| crystal | case | method | smallest bond length between Al of the adsorbate and Cu of the surface [Å] | shortest Al(adsorbate)–Al(surface) bond length [Å] | smallest bond length between O of the adsorbate and Al of the surface [Å] | smallest bond length between N of the adsorbate and Al of the surface [Å] | longest Al–C bond in the adsorbed species [Å] | longest intra-adsorbate C-C bond length [Å] |
|---|---|---|---|---|---|---|---|---|
| Al(C2H5)2(dmap) adsorbed on Al/Cu-terminated θ-CuAl2(101) | dmap: 1-dimethylamino-2-propoxide | rev-vdW-DF2 | 2.54 | 2.96 | 1.87 | 2.17 | 2.00 | 1.54 |